We ran HSE06 on Y3ZrO (space group Pm-3m) and found that its calculated band gap is 0.00 eV.
When rhombohedral KNbO3 (space group R3m) (-1.5% uniaxial strain along [1-100]) is calculated with HSEsol, the calculated band gap is 3.38 eV.
When BaCa4Cd (space group P4/mmm) (+3% biaxial strain in the (001) plane, other dimensions held) is calculated with HSE06, the calculated band gap is 0.00 eV.
We ran DD-PBE0 on monoclinic ordered Na$_2$CdSTe$_{0.5}$Se$_{0.5}$ (space group Cm) and found that its calculated band gap is 2.32 eV.